DFT results

Q: What does r²SCAN give for tin-119 Mössbauer spectra of Sn₃Pt₂La₃ [Cmcm, orthorhombic]?
A: The average Mössbauer isomer shift (IS) referenced to CaSnO₃ or SnO₂ is 1.83 mm/s.

Q: What does r²SCAN give for tin-119 Mössbauer spectra of ordered Ba₀.₅Sr₁.₅Sn [Pmc2₁, orthorhombic]?
A: The average Mössbauer isomer shift (IS) referenced to CaSnO₃ or SnO₂ is 1.85 mm/s.

Q: What does r²SCAN+rVV10 give for tin-119 Mössbauer spectra of Sn₂AgKI₆ [R3, rhombohedral]?
A: The average Mössbauer isomer shift (IS) referenced to CaSnO₃ or SnO₂ is 3.91 mm/s.

Task: estimate the r²SCAN result for tin-119 Mössbauer spectra of Sn₃NiLa₃ [C2/m, monoclinic].
Answer: average Mössbauer isomer shift (IS) referenced to CaSnO₃ or SnO₂ 1.91 mm/s

Q: What does r²SCAN give for tin-119 Mössbauer spectra of Sn₂PtRh₃ [Pmc2₁, orthorhombic]?
A: The average Mössbauer isomer shift (IS) referenced to CaSnO₃ or SnO₂ is 1.36 mm/s.

Q: What does r²SCAN give for tin-119 Mössbauer spectra of Sn₄ZnAg₃Ca₂ [P4̄m2, tetragonal]?
A: The average Mössbauer isomer shift (IS) referenced to CaSnO₃ or SnO₂ is 1.99 mm/s.

Q: What does r²SCAN give for the 119Sn Mössbauer spectrum of V12FeSn3 [Pmmm]?
A: The average Mössbauer isomer shift (IS) referenced to CaSnO₃ or SnO₂ is 1.45 mm/s.

Q: What does r²SCAN give for tin-119 Mössbauer spectra of Sn₃Ag₂La₂ [Cmcm, orthorhombic]?
A: The average Mössbauer isomer shift (IS) referenced to CaSnO₃ or SnO₂ is 1.86 mm/s.

Task: estimate the r²SCAN result for the 119Sn Mössbauer spectrum of Sc4Ta2Sn3C3 [C2/c].
Answer: average Mössbauer isomer shift (IS) referenced to CaSnO₃ or SnO₂ 2.10 mm/s

Q: What does r²SCAN give for tin-119 Mössbauer spectra of Sn₃Pd₄LaSr₂ [P4̄m2, tetragonal]?
A: The average Mössbauer isomer shift (IS) referenced to CaSnO₃ or SnO₂ is 1.79 mm/s.

Task: estimate the r²SCAN result for the 119Sn Mössbauer spectrum of Y3NiSn5 [P-62m].
Answer: average Mössbauer isomer shift (IS) referenced to CaSnO₃ or SnO₂ 2.09 mm/s

Task: estimate the r²SCAN+rVV10 result for tin-119 Mössbauer spectra of Sn₈Sb₄Te₃ [C2/m, monoclinic].
Answer: average Mössbauer isomer shift (IS) referenced to CaSnO₃ or SnO₂ 3.01 mm/s